- YTaSe6 (space group Pm), sheet, 1 layer: PBE+D3(BJ) (remark: doubtful) WF 5.43 eV